First-principles data

formula	symmetry	case	functional	remark	E_vac − E_CBM [eV]
AgAlTeS	Cc	(11-1) surface, ending in Te over Al, from the bulk band edges	HSE06	-	3.7
Ag3 Al1 Ga2 Se6	No. 82	(110) face, terminated by 3 Se over Ag₃Ga₃, from the bulk band edges	HSE06	-	4.5
Ba1 Bi2 Mn2	No. 139	(001) face, terminated by a half-occupied layer of Ba over Bi, from the bulk band edges	HSE06	-	1.3
Nd4 Ni3 O8	No. 139	(101) face, terminated by NiO over O, from the bulk band edges	r2SCAN+U	4f levels left out	3.3
monoclinic double perovskite Sr₂ScNbO₆	-	(10-1) face, terminated by O over O and O, from the bulk band edges	r2SCAN	-	2.9
In1 Te1	No. 160	(0001) face, terminated by Te over In, from the bulk band edges	r2SCAN+rVV10	-	4.1
Mo1 S4 Se4 W3	No. 187	(0001) face, terminated by Se over W, from the bulk band edges	HSE06	-	4.1
Ag1 Ga1 Ge1 Se4	No. 82	(001) face, terminated by Ge over 2 Se, from the bulk band edges	r2SCAN+rVV10	-	4.1
Al1 Ga7 O12	No. 2	(010) face, terminated by O over Ga, O and Ga, from the bulk band edges	HSE06	-	4.3
cubic Ag₂O	-	(111) face, terminated by O over 4 Ag, from the bulk band edges	r2SCAN	-	4.9
Co1 Cs2 O3	No. 64	(001) face, terminated by a half-occupied layer of O over Co, from the bulk band edges	HSE06	-	2.2
Ba1 Co3 O6	No. 12	(10-1) face, terminated by 3 O over BaCo₃, from the bulk band edges	r2SCAN+U	-	3.9